DFT results

| formula | symmetry | case | method | remark | result |
|---|---|---|---|---|---|
| AgAuF5 | P-1 | (01-1) surface, ending in F over F and AgAuF | DFT (r2SCAN) | - | on-site magnetic moment μ of the outermost Ag atoms 0.37 μ_B |
| PaPt5 | F-43m | (100) surface, ending in 2 Pt over Pa | DFT (r2SCAN) | - | electron work function 4.95 eV |
| Cu2Zn0.5Mn0.5SiS4 | Pmn2_1 | configurationally random alloy | hybrid DFT (HSE06) | - | theoretical energy band gap 2.73 eV |
| TiIr | Pm-3m | (100) surface, terminated by a half layer of Ti over Ir | DFT (r2SCAN) | - | tensile surface stress τ averaged over in-plane directions 6.0 N/m |
| zinc-blende indium phosphide | F-43m | chromium-for-indium substitution | r²SCAN+rVV10 with HSE06 band edges | - | number of unpaired electrons per defect of charge +1 2; number of unpaired electrons per defect of charge 0 3; number of unpaired electrons per defect of charge -1 4 |
| Pt8Al21 | I4_1/a | (100) surface, terminated by a half layer of Al over Al and Al | DFT (r2SCAN) | - | electron work function 4.27 eV |
| tausonite (strontium titanate) | - | hydrogen interstitial defect | r²SCAN with HSE06 band edges | The perfect crystal gains by a distortion that a defect or a carrier set off in another calculation, so it is probably unstable at 0 K, and these numbers are for the undistorted form | transition level ε(+/0) measured from the VBM 3.34 eV; transition level ε(+/0) measured down from the CBM 0.00 eV |
| Y2Au5F21 | P2/c | (010) surface, terminated by 2 F over 2 F, Au, 2 F, Au2F4 and 2 F | DFT (r2SCAN) | - | displacement of surface fluorine atoms away from the middle of the slab -0.14 Å |